First-principles data

compound	symmetry	functional	remark	result
Sc3SiC	Pm-3m	r2SCAN	-	Sc 3d partial density of states at the Fermi level per eV per Sc atom 0.72; Si 3p partial density of states at the Fermi level per eV per Si atom 0.010; C 2p partial density of states at the Fermi level per eV per C atom 0.029
YAg2In	P63/mmc	r2SCAN	-	Drude plasma frequency 4.46 eV; √⟨v_F²⟩ 5.45 ×10⁵ m/s; ρλ 14.8 ×10⁻¹⁶ Ω m²; ħω_p,min 3.79 eV; plasma frequency along the direction where it is highest 4.76 eV; electrical resistivity times electron mean free path (ρ·λ) for transport along the best axis 13.6 ×10⁻¹⁶ Ω m²
YVO2(SeO3)2	Aem2	r2SCAN	-	n(Y 4d) per atom summed over filled states 1.1; occupied Y 4d band centre relative to the VBM -3.95 eV; n(V 3d) per atom summed over filled states 2.9; occupied V 3d band centre relative to the VBM -3.70 eV; n(Se 4p) per atom summed over filled states 2.0; occupied Se 4p band centre relative to the VBM -5.40 eV
Tl3Mg2F7	I4/mmm	r2SCAN	-	E_hull 0.0 meV atom⁻¹; cohesive energy 4.19 eV/atom; mass per unit volume 7.24 g/cm^3; DFT+SOC formation energy -2.827 eV/atom
CaPd12B4	Im-3	r2SCAN	-	Ca 3d partial density of states at the Fermi level per eV per Ca atom 0.25; Pd 4d partial density of states at the Fermi level per eV per Pd atom 0.20; B 2p partial density of states at the Fermi level per eV per B atom 0.25
K5Y2Si4O13F	P21/m	r2SCAN	-	n(K 3p) per atom summed over filled states 6.0; occupied K 3p band centre relative to the VBM -11.86 eV; n(Y 4d) per atom summed over filled states 1.2; occupied Y 4d band centre relative to the VBM -2.73 eV; n(Si 3p) per atom summed over filled states 0.9; occupied Si 3p band centre relative to the VBM -3.92 eV
Na3Li5Cl8	R-3m	r2SCAN shifted to the HSE06 gap	-	photon energy hν at the 1 per micron onset of direct absorption 7.15 eV; theoretical E_onset − Eg 0.01 eV; photon energy hν at the 10 per micron onset of direct absorption 7.69 eV; 589 nm absorption coefficient due to k-conserving transitions 0.00 per μm; ideal PCE at 0.5 μm absorber thickness (direct transitions only) 0.0 %
BaPd2Bi2	P21/m	r2SCAN+rVV10	-	width of the hyperbolic region 0.00 eV; absorptive part ε2 of the interband dielectric function averaged from 800 to 2500 nm 31
CuIn2Se4	I-4	r2SCAN+rVV10	metallic, and in good metals electrons carry most of the heat	B/G ratio 2.81; longitudinal elastic wave velocity (vl) 3.19 km/s; shear-wave speed cs 1.57 km/s; average speed of sound 1.76 km/s; Debye temperature 178 K; κ_min 0.40 W/m·K
Ba2Au4In3Sn	P-4m2	r2SCAN	-	EFG Vzz (Ba) 1.56 ×10²¹ V/m²; ηQ(Ba) 0.72; Ba quadrupolar coupling constant CQ (absolute value) 8.90 MHz; highest NQR transition frequency for Ba 4.82 MHz; EFG Vzz (Sn) -10.5 ×10²¹ V/m²; ηQ(Sn) 0.00
Rb3Ag2SrF9	C2/m	r2SCAN	-	cell volume per atom 18.0 Å3/atom
NiIn2	Fm-3m	r2SCAN	-	Ni 3d partial density of states at the Fermi level per eV per Ni atom 0.44; In 5s partial density of states at the Fermi level per eV per In atom 0.054; In 5p partial density of states at the Fermi level per eV per In atom 0.33
CaMg2Au	Cmcm	r2SCAN	-	elastic constant C11 67.2 GPa; elastic constant C12 36.9 GPa; elastic constant C13 41.6 GPa; elastic constant C22 67.8 GPa; elastic constant C23 26.0 GPa; elastic constant C33 77.3 GPa
KLi2AsO4	I-42m	r2SCAN	-	enthalpy of formation -1.98 eV/atom
Ti2WAu	P4/mmm	r2SCAN	-	average QTAIM atomic volume of Ti 10.1 Å^3; average QTAIM atomic volume of W 21.7 Å^3; average QTAIM atomic volume of Au 23.3 Å^3
Zr3Ga	I4/mmm	r2SCAN	-	dip position in the reflection spectrum 420 nm; R at the reflectance dip 52 %